bare Cu(111) surface, (cyclopentadienyl)tris(dimethylamido)hafnium adsorbed on a full inhibitor layer of thiophene (bound by thiophene → C4H3S* + ½ H2; 4.7 per nm²), 1.48 nm² surface unit cell by rev-vdW-DF2//r2SCAN+rVV10 (remark: not checked against measurements) -> energy change on adsorption of the intact molecule (negative if bound) -0.55 eV